Calculated properties

KRbRuSe2Cl4 (I-4m2) by DFT-r2SCAN => mass density 3.633 g/cc, mean nearest-neighbour distance 2.604 Å, cell parameter a 7.534 Å, c 8.460 Å, average first-shell bond length around the Se site 2.286 Å
PdBi2 (Fm-3m) by OFR2 => theoretical band-gap energy 0.00 eV; vs experiment: PdBi2 (α, C2/m): band gap 0 eV (a metal, no gap)